| formula | symmetry | functional | bulk modulus B0 [GPa] |
|---|---|---|---|
| SrCaBiSbO6 | R3 | PBEsol | 124 |